DFT results

Within r2SCAN+rVV10, orthorhombic CsGaBr4 (cesium gallium bromide) [Pnma] is found to have a quadrupole coupling size (Ga) of 3.95 MHz and a highest NQR line (Ga) of 2.14 MHz.